DFT results

[r²SCAN] N doping on the O site in an amorphous Al2O3 capacitor stack with W(110) electrodes on both sides, at interface 1, 1.4 Å away from the last atomic plane of the electrode, bonded to 1×Al and 3×W, 8.8×10¹³ cm⁻² (remark: one site in one model; unstable Bader basins): Bader charge transfer from defect to electrode, in electrons gained by the electrode = -0.27, net Bader charge of the N atom = -1.75 e
[LAK] vacancy on an O site in a stack of amorphous ZrO2 with TiN(001) electrodes on both sides, interface #1, 7.9 Å from the electrode's outermost atomic layer, in amorphous ZrO2, CN = 4 (Zr), 8.6×10¹³/cm² (remark: one site in one model; only metastable here): Bader charge transfer from defect to electrode, in electrons gained by the electrode = 0.58
[GGA-PBEsol] La in place of Hf in the a-HfO2 stack between Ti3AlC(001) electrodes, at interface 1, 2.7 Å away from the last atomic plane of the electrode, bonded to 1×Al and 5×O, 7.2×10¹³ cm⁻² (remark: one site in one model): Bader charge transfer from defect to electrode, in electrons gained by the electrode = -0.12, net Bader charge of the La atom = 1.90 e
[HSE] La-for-Hf substitution in a monoclinic HfO2(010) stack with TiN(001) electrodes on both sides, at interface 1, 2.8 Å from the electrode's outer plane, bonded to 7 O, 9.4×10¹³ per cm² (remark: one site in one model): Bader charge transfer from defect to electrode, in electrons gained by the electrode = -0.42, net Bader charge of the La atom = 2.18 e
[GGA-PBEsol] interstitial F in a stack of amorphous HfO2 between Ru(0001) electrodes, 2.1 Å from the electrode's outer plane at interface 1, 10.5×10¹³ per cm² (remark: one site in one model): Bader charge transfer from defect to electrode, in electrons gained by the electrode = -0.55, net Bader charge of the F atom = -0.74 e
[GGA-PBEsol] Ti_Al in an amorphous-Al2O3 stack between TiN(001) electrodes carrying 5.2×10¹⁴ additional O per cm², at interface 1, 2.2 Å away from the last atomic plane of the electrode, bonded to 1×N and 5×O, 8.6×10¹³ cm⁻² (remark: one site in one model): Bader charge transfer from defect to electrode, in electrons gained by the electrode = 0.25, net Bader charge of the Ti atom = 2.18 e
[GGA-PBEsol] La on Hf's site in a stack of monoclinic HfO2(010) between W(110) electrodes, 2.6 Å from the electrode's outer plane at interface 1, at a site bonded to 5 O, 9.4×10¹³ per cm² (remark: one site in one model): Bader charge transfer from defect to electrode, in electrons gained by the electrode = -0.30, net Bader charge of the La atom = 1.85 e
[LAK] Cl on O's site in a stack of monoclinic HfO2(010) between Pt(111) electrodes, 2.1 Å from the electrode's outer plane at interface 1, at a site bonded to 2 Hf + 1 Pt, 9.4×10¹³ per cm² (remark: one site in one model; run without spin): Bader charge transfer from defect to electrode, in electrons gained by the electrode = 0.38, net Bader charge of the Cl atom = -0.66 e
[r²SCAN] Ti_Zr defect in a TiN(111)/orthorhombic Hf0.5Zr0.5O2/TiN(111) capacitor, at interface 1, 2.8 Å from the electrode's outer plane, bonded to 6 O, 6.3×10¹³ per cm² (remark: one site in one model; includes another atom's leaving its site): Bader charge transfer from defect to electrode, in electrons gained by the electrode = -0.08, shortest bond distance from the Ti atom, to a neighboring O = 1.93 Å, net Bader charge of the Ti atom = 1.82 e
[r²SCAN] vacancy on an O site in a stack of amorphous Ta2O5 with TiN(001) electrodes on both sides, interface #1, 7.4 Å from the electrode's outermost atomic layer, in amorphous Ta2O5, CN = 2 (Ta), 8.6×10¹³/cm² (remark: one site in one model): Bader charge transfer from defect to electrode, in electrons gained by the electrode = 0.01, shortest distance across the vacancy, Ta-Ta = 3.95 Å
[HSE] O vacancy in a stack of amorphous SiO2 sandwiched between Ru(0001) electrodes, with an excess of 1.1 O per nm², interface #2, 3.8 Å from the electrode's outermost atomic layer, in amorphous SiO2, CN = 2 (Si), 10.5×10¹³/cm² (remark: one site in one model; run without spin): Bader charge transfer from defect to electrode, in electrons gained by the electrode = -0.01, shortest distance across the vacancy, Si-Si = 2.52 Å
[HSE] interstitial N in a TaC(001)/m-HfO2(001)/TaC(001) stack, 2.0 Å from the terminating plane of the electrode at interface 1, density per area 7.5×10¹³ cm⁻² (remark: one site in one model; the defect moves or rebonds away from this site): Bader charge transfer from defect to electrode, in electrons gained by the electrode = -1.29, net Bader charge of the N atom = -1.66 e
[LAK] Nb_Al in the Mo(110)/a-Al2O3/Mo(110) stack with 6.2 excess O per nm², at interface 1, 2.1 Å from the electrode's outer plane, bonded to 5 O, 8.9×10¹³ per cm² (remark: one site in one model): Bader charge transfer from defect to electrode, in electrons gained by the electrode = 0.25, net Bader charge of the Nb atom = 2.07 e
[LAK] F on O's site in a stack of orthorhombic Hf0.5Zr0.5O2 between W(001) electrodes with 6.0 more O per nm², at interface 2, 1.9 Å away from the last atomic plane of the electrode, bonded to 1×Hf and 2×W, 7.5×10¹³ cm⁻² (remark: one site in one model): Bader charge transfer from defect to electrode, in electrons gained by the electrode = 0.51, net Bader charge of the F atom = -0.83 e
[GGA-PBEsol] O vacancy in amorphous HfO2 stack with TaN(001) electrodes and 4.8 extra O per nm², at interface 2, 2.0 Å away from the last atomic plane of the electrode, bonded to 2×Hf and 1×Ta, 8.0×10¹³ cm⁻² (remark: one site in one model; the defect moves or rebonds away from this site): Bader charge transfer from defect to electrode, in electrons gained by the electrode = 1.09
[HSE] O vacancy in amorphous SiO2 stack with TiN(001) electrodes and 1.7 extra O per nm², at interface 1, 2.0 Å away from the last atomic plane of the electrode, bonded to 2×Si and 1×Ti, 8.6×10¹³ cm⁻² (remark: one site in one model): Bader charge transfer from defect to electrode, in electrons gained by the electrode = 0.05